First-principles data

Within r2SCAN meta-GGA, ScGeSi in Cmcm is found to have a net magnetization of 0.00 Bohr magnetons per atom.
Within r2SCAN meta-GGA, Zr8Ga4CN3 in P-3m1 is found to have a net magnetization of 0.00 Bohr magnetons per atom.
Within r2SCAN meta-GGA, Sr4Hf3SnO12 in P-1 is found to have a net magnetization of 0.00 Bohr magnetons per atom.
MgZn4Te5 in I-4m2 was studied in r2SCAN+rVV10, where its net magnetization equals 0.00 Bohr magnetons per atom.
Within r2SCAN+rVV10, BiO(NO3) in Aem2 is found to have a net magnetization of 0.00 Bohr magnetons per atom.
Al35As36P in P-3m1 was studied in r2SCAN meta-GGA, where its net magnetization equals 0.00 Bohr magnetons per atom.
FeAlO(PO4) in P21/c was studied in r2SCAN+U (remark: the magnetic order is undecided), where its net magnetization equals 0.00 Bohr magnetons per atom.
Within r2SCAN meta-GGA, LaPdGa in Pnma is found to have a net magnetization of 0.00 Bohr magnetons per atom.